Within DFT (r2SCAN), Zr2Ru3Sb2 (R3m, rhombohedral) (remark: signs depend on the cell's orientation) is found to have a r33 (ionic) of -1.02 pm/V, a r51 (ionic) of 0.58 pm/V, a r22 (ionic) of 0.44 pm/V and a r13 (ionic) of 0.30 pm/V. Within DFT (r2SCAN), ZnTeO4 (Pnc2, orthorhombic) (remark: signs depend on the cell's orientation) is found to have a r51 (ionic) of -0.30 pm/V, a r42 (ionic) of -0.27 pm/V, a r13 (ionic) of 0.01 pm/V, a r23 (ionic) of 0.24 pm/V and a r33 (ionic) of -0.51 pm/V. plumboselite (Pb3O2(SeO3)) (Cmc21) was studied in r2SCAN and r2SCAN+rVV10 (remark: signs depend on the cell's orientation), where its r33 (ionic) equals -1.50 pm/V, its r23 (ionic) equals -1.56 pm/V, its r42 (ionic) equals -0.27 pm/V, its r13 (ionic) equals 1.02 pm/V and its r51 (ionic) equals 0.86 pm/V. BiCu2GaSe4 (I-42m) was studied in r2SCAN and r2SCAN+rVV10 (remark: signs depend on the cell's orientation), where its r41 (ionic) equals 0.58 pm/V and its r63 (ionic) equals -0.66 pm/V. half-Heusler TiIrSb (F-43m) was studied in DFT (r2SCAN) (remark: signs depend on the cell's orientation), where its r41 (ionic) equals -0.97 pm/V. Nb3O7F (Cm) was studied in DFT (r2SCAN) (remark: signs depend on the cell's orientation), where its r33 (ionic) equals 5.30 pm/V, its r51 (ionic) equals 4.02 pm/V, its r13 (ionic) equals 1.66 pm/V, its r42 (ionic) equals 1.21 pm/V, its r23 (ionic) equals 0.72 pm/V and its r11 (ionic) equals -0.31 pm/V. Within DFT (r2SCAN), germanium oxide (I-4m2, tetragonal) (remark: signs depend on the cell's orientation) is found to have a r13 (ionic) of 0.79 pm/V and a r51 (ionic) of 0.46 pm/V. CdZnSe2 (P3m1) was studied in r2SCAN and r2SCAN+rVV10 (remark: signs depend on the cell's orientation), where its r33 (ionic) equals -0.46 pm/V, its r51 (ionic) equals 0.39 pm/V, its r13 (ionic) equals 0.17 pm/V and its r22 (ionic) equals -0.16 pm/V. Within DFT (r2SCAN), Nd3CuSiS7 (P63) (remark: signs depend on the cell's orientation) is found to have a r33 (ionic) of -0.98 pm/V, a r13 (ionic) of 0.28 pm/V, a r51 (ionic) of -0.01 pm/V and a r41 (ionic) of 0.03 pm/V.